With r²SCAN, we obtain for Ho2RhSi3 (space group P63/mmc) a mean Bader charge (Ho) of 1.63 e, a mean Bader charge (Rh) of -1.47 e and a mean Bader charge (Si) of -0.60 e.
With r2SCAN+rVV10, we obtain for Nb3TeAt7 (space group P3m1) a mean Bader charge (Nb) of 1.11 e, a mean Bader charge (Te) of -0.57 e and a mean Bader charge (At) of -0.39 e.
With r2SCAN+rVV10, we obtain for C11H11BrO2S (space group Cc) a mean Bader charge (C) of 0.04 e, a mean Bader charge (H) of 0.07 e, a mean Bader charge (O) of -1.25 e, a mean Bader charge (S) of 1.38 e and a mean Bader charge (Br) of -0.10 e.
With r²SCAN, we obtain for HfMnRu2 (space group Fm-3m) a mean Bader charge (Hf) of 1.57 e, a mean Bader charge (Mn) of 0.65 e and a mean Bader charge (Ru) of -1.11 e.
With r²SCAN, we obtain for ScCuAl2 (space group Cmcm) a mean Bader charge (Sc) of 1.47 e, a mean Bader charge (Cu) of -2.66 e and a mean Bader charge (Al) of 0.59 e.
Calculations on K3Fe2O4 (space group Fdd2) with r2SCAN+U yield a mean Bader charge (K) of 0.81 e, a mean Bader charge (Fe) of 1.52 e and a mean Bader charge (O) of -1.37 e.
Calculations on Rb3KAu6S5 (space group P31m) with r2SCAN+rVV10 yield a mean Bader charge (Rb) of 0.82 e, a mean Bader charge (K) of 0.85 e, a mean Bader charge (Au) of -0.03 e and a mean Bader charge (S) of -0.63 e.
Calculations on Ba2LaAg6 (space group P6/mmm) with r²SCAN yield a mean Bader charge (Ba) of 1.24 e, a mean Bader charge (La) of 1.53 e and a mean Bader charge (Ag) of -0.67 e.
Calculations on Zn4Ga3Al (space group C2/m) with r²SCAN yield a mean Bader charge (Zn) of -0.16 e, a mean Bader charge (Ga) of -0.04 e and a mean Bader charge (Al) of 0.74 e.
Calculations on saltonseaite (K3NaMnCl6) (space group R-3c) with r2SCAN+U+rVV10 yield a mean Bader charge (K) of 0.86 e, a mean Bader charge (Na) of 0.88 e, a mean Bader charge (Mn) of 1.44 e and a mean Bader charge (Cl) of -0.82 e.
With r²SCAN, we obtain for SrIr2Zn (space group R-3m) a mean Bader charge (Sr) of 1.43 e, a mean Bader charge (Ir) of -0.86 e and a mean Bader charge (Zn) of 0.29 e.
With r²SCAN, we obtain for Fr3BiF6 (space group P2_1/c) a mean Bader charge (Fr) of 0.93 e, a mean Bader charge (Bi) of 2.21 e and a mean Bader charge (F) of -0.83 e.